DFT results

Compound & Space group & Method & Density of states within about 0.2 eV of the Fermi energy [states/eV per atom] & Average v$_{F}$ [10⁵ m/s] \\
\hline
Ag1 Mg1 Sn1 & F-43m, no. 216 & HSE06 & 0.309 & 11.44 \\